Simulation summary

orthorhombic lanthanum gallium oxide [No. 62]; HSE06 (on a learned potential's structures, which DFT didn't relax again where its forces were small, with any size correction from that potential's own relaxations, and in HSE06's lattice); energy barrier for interstitial hydrogen migration in three dimensions with the HSE06 hybrid functional: 0.466 eV